Simulation summary

When monoclinic ZnAsS3 (C2/m, monoclinic) (using the ZnPS3 cell parameters) is calculated with rVV10 (remark: without LO-TO splitting), the highest Γ-point phonon frequency is 403 cm-1.
We ran r2SCAN+SOC on orthorhombic Cu2GeSe3 (Imm2) (-1% biaxial strain in the (010) plane) and found that its DOS within ~0.2 eV of E_F is 0.112 states/eV per atom.
When Sc5AlN6 (P2/m) is calculated with GGA-PBEsol, the bulk elastic modulus is 217 GPa.
We ran mBEEF on tetragonal RuMoBaAs2 (I-4m2, tetragonal) and found that its average volume per atom is 21.9 Å³ per atom.
We ran GGA-PBEsol on NiAs-type NbS (uniaxial strain ∥ [1-100]: +1%) and found that its DOS within ~0.2 eV of E_F is 0.650 states/eV per atom, its average Fermi velocity is 5.215 10⁵ m/s, its E_strain is 0.660 meV atom⁻¹ and its longitudinal stress in uniaxial tension (+) or compression (−) is 1.602 GPa.
We ran HSE on tetragonal Co3Ru3MoTi (P-4m2, tetragonal) and found that its average volume per atom is 12.5 Å³ per atom.
We ran LDA on Zr2Se (P-3m1) and found that its lowest optical-branch frequency at the BZ center (negative for an imaginary mode) is 132.4 cm-1.
We ran GGA-PBEsol on monoclinic Al3ScN4 (Pm, monoclinic) ((100) biaxial strain, ε = +3%) and found that its average volume per atom is 11.6 Å³ per atom.
When monoclinic NiMg2 (C2/m, monoclinic) is calculated with OFR2, the DOS within ~0.4 eV of E_F is 0.486 states/eV per atom.
When monoclinic SnAu2MgSe3Te (Cm, monoclinic) is calculated with r2SCAN+SOC (remark: doubtful: the gap is so narrow that the bands may be crossed or inverted), the calculated band-gap energy is 0.05 eV.
When orthorhombic Ga4In2PAs5 (Pmm2, orthorhombic) (uniaxial strain ∥ [001]: -3.6%) is calculated with HSE (remark: without LO-TO splitting), the highest Γ-point phonon frequency is 366 cm-1.
We ran GGA-PBEsol on orthorhombic AlGa2InSb4 (Amm2, orthorhombic) and found that its G_H is 26.65 GPa, its Hill Young's modulus E_H is 67.69 GPa, its Voigt-Reuss-Hill Poisson ratio ν_VRH is 0.270, its empirically estimated Vickers hardness is 4.024 GPa, its speed of sound (longitudinal, polycrystalline) is 4.000 km s⁻¹ and its S-wave velocity of the polycrystalline material is 2.245 km s⁻¹.
When triclinic AsSBr (P-1, triclinic) is calculated with vdW-DF3-opt2, the heat of formation is -0.47 eV/atom.
We ran GGA-PBEsol on orthorhombic NbSi2C3 (Imm2, orthorhombic) and found that its bulk elastic modulus is 206 GPa.
We ran GGA-PBEsol on InCuSb2 (Cmmm) and found that its average volume per atom is 24.3 Å³ per atom.
When ReWSe2Te2 (P3m1) is calculated with LDA+SOC, the DOS within ~0.2 eV of E_F is 0.559 states/eV per atom and the maximum site-projected spin moment is 0.001 μB.
We ran optPBE-vdW on tetragonal GaTlLa4Mg2N2 (I4/mmm, tetragonal) and found that its bulk elastic modulus is 68 GPa.
We ran r2SCAN+SOC on tetragonal Ga2CuPdHf (I-4m2, tetragonal) and found that its DOS within ~0.2 eV of E_F is 0.619 states/eV per atom.
When orthorhombic Cu2Mg2AsP (Imma, orthorhombic) is calculated with rMS-RPBEl, the energy relative to the composition-weighted average of MgCuAs and MgCuP in their P4/nmm forms is 6.151 meV atom⁻¹.
When monoclinic Sr3Ba3S2Se4 (C2, monoclinic) is calculated with SCAN+rVV10, the average volume per atom is 32.2 Å³ per atom.
When rhombohedral Zn2STe (R3m, rhombohedral) ((10-10) biaxial strain, ε = +2%) is calculated with r²SCAN, the cell length c is 20.38 Å, the mass density is 4.912 g/cm³, the avg. NN distance r_NN is 2.430 Å, the shortest Zn–neighbor distance in the first coordination shell is 2.349 Å, the longest Zn–X distance (X = first-shell neighbor) is 2.675 Å and the relative change in the (10-10) interplanar spacing is -1.427 %.
We ran GGA-PBEsol on orthorhombic MoYN3 (Ama2, orthorhombic) and found that its hole effective mass (harmonic mean over directions) is 0.829 m_e, its G_H is 62.15 GPa, its Hill Young's modulus E_H is 161.7 GPa, its Voigt-Reuss-Hill Poisson ratio ν_VRH is 0.301 and its speed of sound (longitudinal, polycrystalline) is 6.449 km s⁻¹.
We ran HSE on cubic Cu6Mg2B (Fm-3m, cubic) and found that its calculated band-gap energy is 0.00 eV.
We ran GGA-PBEsol on trigonal ZnSnS2 (P-3m1, trigonal) and found that its heat of formation is -0.44 eV/atom.